Calculated properties

crystal  symmetry  case  functional  remark  result  experiment
TaCu2  P6/mmm  -  r2SCAN meta-GGA  -  lattice constant a 4.234 Å; lattice constant c 2.604 Å; density 12.65 g/cm³; mean distance to the nearest neighbour 2.498 Å; shortest distance between two atoms 2.445 Å  -
CaAgAl6  #123  neutral V_Al (5-fold site), 32-atom simulation cell  DFT (PBEsol)  -  density of states within about 0.4 eV of the Fermi level 0.291 states/eV per atom  -
RhCo  #141  -  r2SCAN meta-GGA  -  density of states within about 0.2 eV of the Fermi level 0.777 states/eV per atom; mean Fermi velocity 3.623 10⁵ m/s; spin polarisation near the Fermi level -55.51 %; largest spin moment on one atom 2.190 μB  -
Ce3CoAlS7  P63  neutral F interstitial, 24-atom cell  optB88-vdW+SOC  -  density of states within about 0.4 eV of the Fermi level 1.606 states/eV per atom; net spin moment of the cell 6.706 μB; largest spin moment on one atom 1.266 μB; largest orbital moment on one atom, in size 0.649 μB  -
hexagonal Tb2O3(10-11) surface  -  film thickness 8.3 Å  DFT (PBEsol)  -  spin polarisation near the Fermi level -92.65 %; largest spin moment on one atom 5.961 μB  -
HfTa5C6  #123  neutral Hf_Ta (site 2 of 3), 48-atom simulation cell  r²SCAN+SOC  -  density of states within about 0.4 eV of the Fermi level 0.279 states/eV per atom  -
Sr2MgIr4Ge3  #115  Li_Mg, substitution level 1/4  DFT (PBEsol)  -  density of states within about 0.4 eV of the Fermi level 0.371 states/eV per atom  -
TiNbSi4(100) surface  #12  film thickness 13.6 Å  HSE06 hybrid DFT  -  density of states within about 0.2 eV of the Fermi level 0.440 states/eV per atom  -
ordered Ta0.8Nb0.2W(110) surface  #123  film thickness 9.1 Å  r2SCAN meta-GGA  -  density of states within about 0.2 eV of the Fermi level 0.719 states/eV per atom  -
Sr2LaTaO6  #12  -  DFT (PBEsol)  -  transverse speed of sound in a polycrystal 2.716 km/s; elastic Debye temperature 368.3 K  -
TiMoC  #109  -  PET-OMat-S (machine-learned potential)  without LO-TO splitting  top optical phonon 671 cm⁻¹  -
Tl2PtCl6(111) surface  #225  film thickness 16.8 Å  HSE12s  -  computed smallest direct gap 3.210 eV  -
Rh2Cu5  #15  -  r2SCAN meta-GGA  -  energy of formation 0.06 eV per atom  -
Cr2ZrS4  #12  -  DFT-LDA  -  computed band gap 0.00 eV  -
ordered Hf0.75Zr0.25Se0.75Te1.25  #156  neutral Hf_i, 48-atom supercell, elemental reference states  OFR2  doubtful: it includes the strain energy of another functional's geometry  defect formation energy -0.35 eV  -
NbW(001) surface  #129  film thickness 6.5 Å  HSE06 hybrid DFT  -  work function 4.00 eV  -
MoPO5  #85  -  r2SCAN meta-GGA  -  computed widest gap near the Fermi level 1.864 eV; computed gap between filled and empty levels 1.174 eV  -
Pd4AuZn5  #123  neutral V_Zn (site 1 of 3), 40-atom supercell, elemental reference states  r2SCAN meta-GGA  -  defect formation energy 1.54 eV  -
paraguanajuatite (Bi2Se3)  -  Na_Bi, substitution level 1/14  HSE06 hybrid DFT  doubtful: it includes the strain energy of another functional's geometry  substitution energy 0.59 eV  -
MnCu2Al Heusler alloy  -  -  vdW-DF-cx  -  density of states within about 0.4 eV of the Fermi level 0.378 states/eV per atom; spin polarisation near the Fermi level -11.41 %; largest spin moment on one atom 3.299 μB  ordered moment 4 μB (Heusler, for Mn)
Ir2CoPt(11-20) surface  #160  film thickness 4.0 Å  DFT (PBEsol)  -  work function 5.02 eV  -
Sr2CoZnO2Se2  Cm  S substituting for O (next to 1 Zn), 1 in 8  r2SCAN meta-GGA  -  lattice constant a 7.017 Å; lattice constant b 4.046 Å; lattice constant c 11.84 Å; mean distance from the doped site to its nearest neighbour 2.209 Å; change in volume per atom 3.253 %  -
HfZr2Zn3(110) surface  #123  film thickness 9.3 Å  r2SCAN meta-GGA  -  density of states within about 0.2 eV of the Fermi level 0.773 states/eV per atom  -
BaMgCu2  R-3m  Ga substituting for Mg, 1 in 8  HSE06 hybrid DFT  -  substitution energy -0.55 eV  -
ZrTa5Mo6  #12  neutral V_Ta (site 2 of 3), 24-atom supercell, elemental reference states  DFT (PBEsol)  doubtful: it relaxed to a cell whose proportions differ from the given one's by over 8%  defect formation energy 4.69 eV  -
Ga2Ti2O7(010) surface  #14  film thickness 4.9 Å  r²SCAN+D3(BJ)-ATM  -  computed smallest direct gap 3.262 eV  -
Cu5In(100) surface  #65  film thickness 3.8 Å  DFT (PBEsol)  -  computed band gap 0.00 eV  -
Hf6PtSe2(10-10) surface  #189  film thickness 12.8 Å  DFT (PBEsol)  -  surface energy 1.36 J/m²  -
MgYAu2Zn2  #164  -  DFT (PBEsol)  -  volume 18.5 Å³ per atom  -
Y4Al2O9  P21/c  -  DFT (PBEsol)  -  static permittivity 14.7  -
Cd2HgZnS4  P1  -  r2SCAN meta-GGA  -  lattice constant a 4.056 Å; lattice constant b 7.062 Å; lattice constant c 7.082 Å  -
GdCu2Ge2(100) surface  #139  film thickness 4.0 Å  DFT (PBEsol)  -  work function 4.22 eV  -